First-principles data

We ran PBEsol at r²SCAN's lattice on a B-on-Ga substitution paired with a N self-interstitial in gallium nitride (charge 0, Cs symmetry, local vibrational mode: the 2nd highest of 10, shared by the defect's N and B) and found that its ω_harm is 947 1/cm.

When a vacancy of Cu next to interstitial H in Cu2O (Pn-3m) (charge 0, C3v symmetry, local vibrational mode: the 2nd highest of 5, a bend or wag of H across its bond to O, 2-fold degenerate) is calculated with PBEsol at r²SCAN's lattice (remark: may depend on the cell's size and k-points), the ω_harm is 1169 1/cm.

We ran PBEsol at r²SCAN's lattice on an Al-on-Y substitution paired with a Hf-on-Y substitution in cubic yttrium oxide (Ia-3) (charge +1, C1 symmetry, local vibrational mode: the highest of 2 found about its light atoms, mainly a stretch of O-Al) (remark: its lab check passed, but had no case like this; the structure may be metastable in r2SCAN) and found that its ω_harm is 646 1/cm.

When a C-on-O substitution paired with a Ga-on-Zr substitution in m-zirconia (charge +3, at a 3-fold site of O, C1 symmetry, local vibrational mode: the highest of 3, an asymmetric O-C-O stretch) is calculated with HSE06 at r²SCAN's lattice (remark: its lab check passed, but had no case like this), the ω_harm is 1504 1/cm.